| Formula | Space group | Case | Theory | Remark | Result |
|---|---|---|---|---|---|
| SiO$_{2}$/Si(110) | - | Si atom (bonded to 1 O at 1.61 Å and 3 Si at 2.33 Å; bonded to the added O; 6.4 Å into the Si from the interface) at interstitial O (charge 0; 7.9 Å into the Si from the interface) in a stack | PBEsol ΔSCF on HSE06 geometries | atoms' shifts narrowly missed their lab check; one small model of the interface; the frozen core made Si's shifts 12% too large in test molecules | XPS binding-energy shift of Si 2p from the same atom's defect-free value 0.51 eV; Si 2p ΔBE, initial-state part (with defect minus without, same atom) 0.21 eV; final-state contribution to the Si 2p core-level shift relative to the same atom without the defect 0.30 eV |
| diamond cubic Si | - | Ni$_{i}$-Ga$_{Si}$ associate, charge -1, atom: Si with 3 Si at 2.34 Å and 1 Ga at 2.39 Å, 2.4 Å from the defect | HSE06 ΔSCF on r²SCAN geometries | such values missed their lab check; one k-point can split like atoms by about 0.3 eV; the frozen core may make Si's shifts 10 to 20% too large | Si 2p binding energy shift with respect to the pristine bulk -0.74 eV |
| Si$_{2}$N$_{2}$O/Si(001) | - | Si atom (bonded to 1 O at 1.61 Å and 2 N at 1.65 to 1.70 Å; 2.6 Å from the defect's centre; 0.6 Å into the amorphous Si2N2O from the interface) at an O vacancy (charge +2; 2.8 Å into the amorphous Si2N2O from the interface) in a stack | HSE06 ΔSCF | atoms' shifts narrowly missed their lab check; one small model of the interface; the frozen core made Si's shifts 12% too large in test molecules | XPS binding-energy shift of Si 2p from the same atom's defect-free value 0.13 eV |
| HfO$_{2}$/SiO$_{2}$/Si$_{0.5}$Ge$_{0.5}$(001) (channel strained to Si) | - | Si atom (bonded to 1 F at 1.60 Å, 1 O at 1.62 Å, 1 Si at 2.32 Å and 1 Ge at 2.37 Å; bonded to the added F; 0.5 Å into the Si0.5Ge0.5 from the Si0.5Ge0.5/SiO2 interface at the channel's lower face) at a Si dangling bond (backed by one Ge, one O and one Si) with added F (charge 0; 0.2 Å into the amorphous SiO2 from the Si0.5Ge0.5/SiO2 interface at the channel's lower face) in a stack | PBEsol ΔSCF on HSE06 geometries | atoms' shifts narrowly missed their lab check; one small model of the interface; the alloy is an ordered stand-in; the frozen core made Si's shifts 12% too large in test molecules | XPS binding-energy shift of Si 2p from the same atom's defect-free value 0.76 eV; Si 2p ΔBE, initial-state part (with defect minus without, same atom) 0.62 eV; final-state contribution to the Si 2p core-level shift relative to the same atom without the defect 0.14 eV |
| a-SiO$_{2}$/β-Ga$_{2}$O$_{3}$($\bar{2}$01) | - | Si atom (bonded to 3 O at 1.60 to 1.64 Å and 1 Si at 2.28 Å; 2.6 Å from the defect's centre; 2.5 Å into the amorphous SiO2 from the interface) at an O vacancy (charge 0; 1.3 Å into the amorphous SiO2 from the interface) in a stack | HSE06 ΔSCF | atoms' shifts narrowly missed their lab check; one small model of the interface; the frozen core made Si's shifts 12% too large in test molecules | E$_{B}$ − ⟨E$_{B}$⟩ for Si 2p (average taken inside the amorphous SiO$_{2}$ without the defect) -1.96 eV |
| SiO$_{2}$ on (1$\bar{1}$00) 4H-SiC | - | Si atom (bonded to 3 O at 1.59 to 1.91 Å and 1 C at 1.87 Å; 2.7 Å from the defect's centre; 0.7 Å into the amorphous SiO2 from the interface) at an O vacancy (charge +2; 0.3 Å into the amorphous SiO2 from the interface) in a stack | PBEsol ΔSCF on HSE06 geometries | atoms' shifts narrowly missed their lab check; one small model of the interface; the frozen core made Si's shifts 12% too large in test molecules; includes this model's interface dipole | Si 2p XPS chemical shift from the mean binding energy in the defect-free 4H-SiC interior 3.19 eV; initial-state Si 2p CLS vs. the mean line of the defect-free 4H-SiC interior 2.57 eV; Si 2p final-state shift with respect to the mean line in the interior of pristine 4H-SiC 0.62 eV |
| 4H-SiC | - | Cd$_{Si}$ center, 4H polytype, charge -2, on the Si site with 4 C at 1.88 to 1.89 Å, atom: Si with 4 C at 1.81 to 1.91 Å, 3.1 Å from the defect | r²SCAN ΔSCF | such values missed their lab check; the frozen core may make Si's shifts 10 to 20% too large | ΔE$_{B}$(Si 2p) relative to the same site in the perfect lattice -0.99 eV; Si 2p XPS chemical shift vs. the mean of all silicon sites in the defect-free crystal -0.98 eV; initial-state component of the silicon 2p XPS chemical shift, referenced to the same crystallographic site in the defect-free host -0.99 eV; final-state contribution to the Si 2p core-level shift relative to the same site in the perfect crystal 0.00 eV |
| HfO2/SiO2 on Si0.75Ge0.25(001) strained to Si | - | Si atom (bonded to 4 O at 1.60 to 1.67 Å; 2.7 Å from the defect's centre; 2.4 Å into the amorphous SiO2 from the Si0.75Ge0.25/SiO2 interface at the channel's lower face) at interstitial H (charge +1; 2.8 Å into the amorphous SiO2 from the SiO2/HfO2 interface nearest the channel's lower face) in a stack | r²SCAN ΔSCF on HSE06 geometries | atoms' shifts narrowly missed their lab check; one small model of the interface; the alloy is an ordered stand-in; the frozen core made Si's shifts 12% too large in test molecules | XPS binding-energy shift of Si 2p from the same atom's defect-free value 0.31 eV |
| pseudomorphic Si0.75Ge0.25 on Si(001) | - | Si atom (bonded to 3 Si at 2.35 to 2.50 Å; 2.0 Å from the defect's centre; 7.6 Å into the Si0.75Ge0.25 from the other interface) at a Si vacancy (charge -1; spin moment 1 μB; 7.6 Å into the Si0.75Ge0.25 from the interface) in a stack | PBEsol ΔSCF on HSE06 geometries | atoms' shifts narrowly missed their lab check; one small model of the interface; the mean of any spin-split line; includes a move of the unpaired electrons, which photoemission may not show; the frozen core made Si's shifts 12% too large in test molecules | XPS binding-energy shift of Si 2p from the same atom's defect-free value -0.29 eV |
| h-BN | P63/mmc | Mg on B's site next to Si on B's site, at the measured lattice, charge 0, atom: Si with 4 N at 1.61 to 2.00 Å, part of the defect | HSE06 ΔSCF on r²SCAN geometries | such values missed their lab check; the frozen core may make Si's shifts 10 to 20% too large | Si 2p binding energy minus that of silicon substituting for boron in charge state +1 -1.49 eV |
| SiO$_{2}$ on Si$_{0.75}$Ge$_{0.25}$(001) pseudomorphic to Si | - | Si atom (bonded to 3 Si at 2.33 to 2.34 Å and 1 Ge at 2.37 Å; 2.6 Å from the defect's centre; 8.9 Å into the Si0.75Ge0.25 from the interface) at interstitial H (charge -1; 8.9 Å into the Si0.75Ge0.25 from the interface) in a stack | PBEsol ΔSCF on HSE06 geometries | atoms' shifts narrowly missed their lab check; one small model of the interface; the alloy is an ordered stand-in; the frozen core made Si's shifts 12% too large in test molecules | Si 2p XPS peak shift towards higher binding energy from the mean peak position inside defect-free Si$_{0.75}$Ge$_{0.25}$ -0.44 eV; initial-state component of the Si 2p binding-energy shift, referenced to the average peak position inside the pristine Si$_{0.75}$Ge$_{0.25}$ -0.41 eV; final-state shift ΔE$_{fin}$(Si 2p) relative to the defect-free Si$_{0.75}$Ge$_{0.25}$ interior mean -0.03 eV |
| bilayer of a-Hf$_{0.5}$Zr$_{0.5}$O$_{2}$ on top of a-SiO$_{2}$ | - | Si atom (bonded to 4 O at 1.60 to 1.65 Å; 3.4 Å from the defect's centre; 2.3 Å into the amorphous SiO2 from the interface) at interstitial H (charge +1; 2.0 Å into the amorphous SiO2 from the interface) in a stack | PBEsol ΔSCF on HSE06 geometries | atoms' shifts narrowly missed their lab check; one small model of the interface; the frozen core made Si's shifts 12% too large in test molecules; not converged with the cell's size | XPS binding-energy shift of Si 2p from the same atom's defect-free value 0.22 eV; Si 2p ΔBE, initial-state part (with defect minus without, same atom) 0.20 eV |
| GaN with Si$_{3}$N$_{4}$ films on its polar faces | - | Si atom (bonded to 3 N at 1.77 to 1.85 Å; 0.0 Å from the defect's centre; 5.2 Å into the amorphous Si3N4 from the interface at the N face (000-1) of GaN) at a Si dangling bond (backed by three N) (charge -1; 5.2 Å into the amorphous Si3N4 from the interface at the N face (000-1) of GaN) in a stack | PBEsol ΔSCF on HSE06 geometries | atoms' shifts narrowly missed their lab check; one small model of the interface; the frozen core made Si's shifts 12% too large in test molecules | XPS binding-energy shift of Si 2p from the same atom's defect-free value -1.62 eV; Si 2p ΔBE, initial-state part (with defect minus without, same atom) -1.24 eV; final-state contribution to the Si 2p core-level shift relative to the same atom without the defect -0.38 eV |
| SiO2 on GaN(1-100) | - | Si atom (bonded to 3 O at 1.57 to 1.85 Å and 1 N at 1.79 Å; 2.2 Å from the defect's centre; 0.7 Å into the amorphous SiO2 from the interface) at an O vacancy (charge +2; 1.4 Å into the amorphous SiO2 from the interface) in a stack | r²SCAN ΔSCF on HSE06 geometries | atoms' shifts narrowly missed their lab check; one small model of the interface; the frozen core made Si's shifts 12% too large in test molecules; not converged with the cell's size | E$_{B}$ − ⟨E$_{B}$⟩ for Si 2p (average taken inside the amorphous SiO$_{2}$ without the defect) 1.24 eV |
| zircon (ZrSiO$_{4}$) | - | V$_{Zr}$-F$_{O}$ associate, charge -3, atom: Si with 3 O at 1.60 Å and 1 F at 1.62 Å, 1.6 Å from the defect | HSE06 ΔSCF on r²SCAN geometries | such values missed their lab check; the frozen core may make Si's shifts 10 to 20% too large | Si 2p binding energy shift with respect to the pristine bulk 0.09 eV |
| m-ZrO$_{2}$ | - | Si$_{Zr}$-Al$_{Zr}$ associate, charge -1, atom: Si with 4 O at 1.65 to 1.67 Å, part of the defect | r²SCAN ΔSCF | such values missed their lab check; the frozen core may make Si's shifts 10 to 20% too large | Si 2p binding energy minus that of silicon substituting for zirconium in charge state 0 -0.64 eV; initial-state Si 2p binding-energy shift with respect to the Si_Zr defect with charge 0 -0.71 eV; Si 2p XPS shift due to final-state effects (referenced to silicon substituting for zirconium in the 0 charge state) 0.07 eV |